First-principles data

MoO2I2 on Si-precovered Mo(321) (5.4 Si/nm²) (1.11 nm² cell) was studied in rev-vdW-DF2 (remark: it may split as it lands), where its net Bader charge of the adsorbate equals -2.43 e, its ΔWF on adsorption equals -0.03 eV and its highest harmonic wavenumber of the adsorbate equals 585 1/cm.